When Sr2Ta2O7 [C2/m] is calculated with PBEsol, the heat of formation is -3.03 eV per atom.
We ran r²SCAN+D3(BJ) on ZrSnTe4 [P2/m] and found that its mean atomic volume is 32.3 Å³ per atom.
We ran r2SCAN on AgHg2InS4 [I-42m] (+1% uniaxial strain along [001]) (remark: without LO-TO splitting) and found that its maximum zone-center phonon frequency (no LO-TO splitting) is 306 cm⁻¹.
We ran HSE06 on Ba2Sr2AsSbI2 [P2/m] (on the lattice of Ba2Sr2AsSbBr2) and found that its theoretical direct gap E_g,dir is 1.404 eV.
We ran r2SCAN on tetragonal barium dioxide (+3% shear strain between [001] and [110]) and found that its theoretical E_g is 2.74 eV.
When Hg3Zn3Se5Te [P3m1] is calculated with r2SCAN, the mean atomic volume is 27.0 Å³ per atom.
We ran HSE06+D3(BJ) on HgGaSTe [P-3m1] and found that its heat of formation is -0.36 eV per atom.
When HfCu6Ga [P4/mmm] is calculated with HSE03, the average DOS within approximately ±0.2 eV of the Fermi level is 0.397 states/eV per atom.
We ran PET-OMat-S (machine-learned potential) on CdHfN2 [R-3m] (-1.6% biaxial strain in the (0001) plane) and found that its mean atomic volume is 12.6 Å³ per atom.
When Sn3ZnO4 [Amm2] is calculated with rVV10, the CBM effective mass is 0.40 m₀.
When Y3CuGa2Al3 [P-62m] is calculated with PBEsol (remark: without LO-TO splitting), the maximum zone-center phonon frequency (no LO-TO splitting) is 304 cm⁻¹.
We ran PBEsol on ordered Sr0.5Ca0.5O [I4_1/amd] (+1.5% uniaxial strain along [110]) and found that its low-frequency dielectric constant is 26.1.
When CdSnF6 [P312] (on the lattice of MgSnF6) is calculated with QSGW, the theoretical direct gap E_g,dir is 9.793 eV.
We ran PBEsol on Hf4In2CO [P-3m1] and found that its average DOS within approximately ±0.2 eV of the Fermi level is 0.469 states/eV per atom, its G_H is 77.95 GPa, its Hill-averaged Young's modulus is 197.7 GPa, its C11 is 250.1 GPa, its C12 is 75.03 GPa and its C13 is 99.40 GPa.
When Na3AuC4N4 [R3c] is calculated with PET-OMat-S (machine-learned potential), the softest optical mode frequency at q = 0 (negative if unstable) is -27.05 cm⁻¹.
When SrCa2NAs [P4/mmm] is calculated with DD-r²SCANH, the theoretical E_g is 1.33 eV.
We ran PET-OMAD-S (machine-learned potential) on HfSc3Ga4Sb4 [I4mm] and found that its heat of formation is -0.53 eV per atom.
We ran r2SCAN on ordered AgIn0.5Ga0.5S0.5Se1.5 [P1] and found that its CBM effective mass is 0.10 m₀.
We ran PBEsol+D3 on In4P3As [P3m1] and found that its heat of formation is -0.18 eV per atom.
When Ba4PI5 [C2/m] is calculated with PET-OMat-S (machine-learned potential), the incompressibility is 11 GPa.
We ran HSE06 on Pb5CdS5Se [P3m1] (+2% uniaxial strain along [0001]) and found that its theoretical E_g is 0.95 eV.
We ran PBEsol on Hg5S4Te [R3m] and found that its softest optical mode frequency at q = 0 (negative if unstable) is 13.67 cm⁻¹.
We ran PBEsol on SrLi3 [Pm-3m] and found that its incompressibility is 13 GPa.
We ran SevenNet-0 (machine-learned potential) on Hg3ZnSe4 [I-42m] and found that its incompressibility is 44 GPa.